Calculated properties

amorphous 3:1:1 indium-gallium-zinc oxide, Ga atom (bonded to 4 O; 3.19 Å from the defect) at interstitial H (charge -1; as H on metal; nearest metals In at 1.8 Å, In at 2.0 Å, Ga at 3.2 Å, Zn at 3.3 Å and Ga at 3.5 Å)
functional: LAK on r2SCAN geometries
remark: such values missed their lab check; a learned potential made the glass; usually not the lowest form at this charge
⁷¹Ga quadrupolar coupling constant C_Q: 15.7 MHz

amorphous In-Ga-O with In:Ga = 1:2, Ga atom (bonded to 5 O at 1.90 to 2.00 Å), melt-quench model no. 3, without defects
functional: r2SCAN with semicore states
remark: such values missed their lab check; a learned potential made the glass
⁷¹Ga quadrupolar coupling constant C_Q: 15.1 MHz